Simulation summary

formula; symmetry; case; functional; result
Ba2YAuO6; Fm-3m; -; optPBE-vdW; "Poisson's ratio (Hill average) 0.260; longitudinal speed of sound in a polycrystal 5.590 km/s; transverse speed of sound in a polycrystal 3.186 km/s; elastic Debye temperature 425.6 K"
AgCuCdSiSe4; I-4; +2.4% uniaxial strain along [110]; HLE16; calculated band gap 1.3 eV